Calculated properties

monoclinic CdSnO₃ (cadmium metastannate) (P2₁/m) (ε_[010] = -1.5%, uniaxial) was studied in r2SCAN-L, where its E(ε) − E(0) equals 2.000 meV atom⁻¹ and its uniaxial stress (tension positive) equals -2.595 GPa.